[DFT-HSE06] monoclinic ZrO2 (#14), carbon replacing oxygen adjacent to germanium replacing zirconium (remark: some electrons of C_O–Ge_Zr(-4) may be the host's own; shallow levels aren't counted): q_min (most negative stable charge) = -4 e
[DFT-HSE06] ordered Hf0.5Zr0.5O2 (#7), aluminum replacing zirconium, chemically ordered alloy (remark: shallow levels aren't counted): q_min (most negative stable charge) = -1 e
[DFT-HSE06] quartz (SiO2) (#154), arsenic replacing silicon adjacent to a silicon vacancy defect (remark: As_Si–v_Si(-5) can rearrange into a lower defect; the host may rearrange around As_Si–v_Si(-5); As_Si–v_Si(-5) may not be converged; shallow levels aren't counted): q_min (most negative stable charge) = -5 e
[DFT-HSE06] monoclinic HfO2, carbon replacing oxygen adjacent to nitrogen replacing oxygen (remark: a level of C_O–N_O may be missing; shallow levels aren't counted): q_min (most negative stable charge) = -3 e
[DFT-HSE06] α-Al2O3 (#167), lanthanum replacing aluminum adjacent to an oxygen vacancy defect (remark: shallow levels aren't counted): q_min (most negative stable charge) = -2 e
[DFT-HSE06] HfSiO4 (#141), aluminum replacing silicon adjacent to fluorine replacing oxygen (remark: Al_Si–F_O(-2) has rearranged away from the named sites; the host may rearrange around Al_Si–F_O(-2); shallow levels aren't counted): q_min (most negative stable charge) = -2 e
[DFT-HSE06] wurtzite GaN, carbon replacing gallium adjacent to fluorine in an interstitial position (remark: C_Ga–F_i can rearrange into a lower defect; shallow levels aren't counted): q_min (most negative stable charge) = 0 e